Calculated properties

When a N–N defect pair (N_O–N_O) in baddeleyite-type hafnium oxide (charge +3, spin 1/2, on the O site with 3 Hf at a mean 2.08 Å and the O site with 3 Hf at a mean 2.08 Å, about C1 symmetry, nucleus: O with 4 Hf at 2.09 to 2.35 Å, 2.71 Å from the atom with the most spin) is calculated with DD-PBE0 on HSE06 geometries, the ¹⁷O Fermi contact term is -3.98 MHz, the oxygen-17 anisotropic hyperfine constant b, defined by A∥ = a + 2b is -1.57 MHz, the quadrupolar coupling constant χ of oxygen-17 is 0.68 MHz and the integrated spin magnetization in the atom's Voronoi volume is 0.009 electrons. We ran DD-PBE0 on HSE06 geometries on an O vacancy in α-quartz silica (P3221, trigonal) (charge +1, spin 1/2, about C1 symmetry, nucleus: O with 2 Si at 1.61 to 1.62 Å, 1.62 Å from the atom with the most spin, the 3rd highest in isotropic coupling's size of 3 such) (remark: this charge is never the stable one) and found that its ¹⁷O Fermi contact term is -55.5 MHz, its oxygen-17 anisotropic hyperfine constant b, defined by A∥ = a + 2b is -12.4 MHz, its quadrupolar coupling constant χ of oxygen-17 is -5.27 MHz and its integrated spin magnetization in the atom's Voronoi volume is 0.073 electrons. When Ge on Al's site next to a vacancy of Al in α-Al2O3 (R-3c) (charge 0, spin 1, about C1 symmetry, nucleus: O with 4 Al at 1.86 to 2.04 Å, 2.3 Å from the atom with the most spin, mean of 2 alike) is calculated with DD-PBE0 on HSE06 geometries (remark: the ground state is unsure), the ¹⁷O Fermi contact term is -16.8 MHz, the oxygen-17 anisotropic hyperfine constant b, defined by A∥ = a + 2b is -10.4 MHz, the quadrupolar coupling constant χ of oxygen-17 is 3.17 MHz and the integrated spin magnetization in the atom's Voronoi volume is 0.117 electrons. When a Sb-for-Zr substitution in m-zirconia (charge 0, spin 1/2, about C1 symmetry, nucleus: O with 3 Zr at 2.15 to 2.23 Å and 1 Sb at 2.30 Å, 2.3 Å from the atom with the most spin) is calculated with HSE06 (remark: this charge is never the stable one), the ¹⁷O Fermi contact term is -94.2 MHz, the oxygen-17 anisotropic hyperfine constant b, defined by A∥ = a + 2b is -19.4 MHz, the quadrupolar coupling constant χ of oxygen-17 is -2.14 MHz, the nuclear quadrupole coupling asymmetry η is 0.31, the integrated spin magnetization in the atom's Voronoi volume is 0.129 electrons and the s-orbital spin population in the atom's PAW sphere is 0.011 electrons. When a Ti-for-Sn substitution in cassiterite (tin dioxide) (charge +1, spin 1/2, about C2v symmetry, nucleus: O with 2 Sn at 2.20 Å and 1 Ti at 2.21 Å, with the most spin) is calculated with r²SCAN on HSE06 geometries (remark: in a test radical the isotropic part was over 25% off the all-electron value), the ¹⁷O Fermi contact term is -80.4 MHz and the oxygen-17 anisotropic hyperfine constant b, defined by A∥ = a + 2b is -101 MHz. We ran r²SCAN on HSE06 geometries on Cr on Ga's site in InGaZnO4 (P2/m) (Ga and Zn ordered in rows, charge +1, spin 1, about Cs symmetry, nucleus: O with 1 Cr at 1.81 Å, 1 Ga at 1.95 Å and 1 Zn at 2.06 Å, 1.81 Å from the atom with the most spin, mean of 2 alike) (remark: in a test radical the isotropic part was over 25% off the all-electron value) and found that its ¹⁷O Fermi contact term is -0.15 MHz and its oxygen-17 anisotropic hyperfine constant b, defined by A∥ = a + 2b is -5.35 MHz. We ran PBEsol on HSE06 geometries on a Cu-for-In substitution in bixbyite indium oxide (Ia-3, cubic) (charge -1, spin 1/2, on the In site with 6 O at a mean 2.19 Å, about C2 symmetry, nucleus: O with 3 In at 2.07 to 2.14 Å, 2.43 Å from the atom with the most spin, mean of 2 alike) and found that its ¹⁷O Fermi contact term is 11.6 MHz, its oxygen-17 anisotropic hyperfine constant b, defined by A∥ = a + 2b is -3.57 MHz and its integrated spin magnetization in the atom's Voronoi volume is 0.015 electrons. We ran PBEsol on HSE06 geometries on a Fe-for-Ti substitution in rutile titanium dioxide (P42/mnm, tetragonal) (charge +2, spin 2, about Cs symmetry, nucleus: O with 3 Ti at 1.94 to 1.98 Å, 4.14 Å from the atom with the most spin, mean of 2 alike) and found that its ¹⁷O Fermi contact term is -0.58 MHz, its oxygen-17 anisotropic hyperfine constant b, defined by A∥ = a + 2b is -1.10 MHz, its quadrupolar coupling constant χ of oxygen-17 is 0.85 MHz and its integrated spin magnetization in the atom's Voronoi volume is 0.025 electrons. When interstitial N in wurtzite ZnO (P63mc) (charge +2, spin 1/2, about Cs symmetry, nucleus: O with 4 Zn at 1.93 to 1.97 Å, 2.71 Å from the atom with the most spin, mean of 2 alike) is calculated with DD-PBE0 on HSE06 geometries (remark: this charge is never the stable one), the ¹⁷O Fermi contact term is -2.36 MHz, the oxygen-17 anisotropic hyperfine constant b, defined by A∥ = a + 2b is -1.45 MHz and the integrated spin magnetization in the atom's Voronoi volume is 0.007 electrons. When C on O's site next to interstitial H in HfZrO4 (Pc) (polar orthorhombic phase, Hf and Zr in alternate (001) planes, charge 0, spin 1/2, on the O site with 2 Hf and 1 Zr at a mean 2.11 Å, about C1 symmetry, nucleus: O with 2 Zr at 2.03 to 2.14 Å and 1 Hf at 2.18 Å, 2.76 Å from the atom with the most spin) is calculated with DD-PBE0 on HSE06 geometries (remark: this charge is never the stable one), the ¹⁷O Fermi contact term is -12.5 MHz, the oxygen-17 anisotropic hyperfine constant b, defined by A∥ = a + 2b is -6.72 MHz, the quadrupolar coupling constant χ of oxygen-17 is 1.36 MHz and the integrated spin magnetization in the atom's Voronoi volume is 0.044 electrons.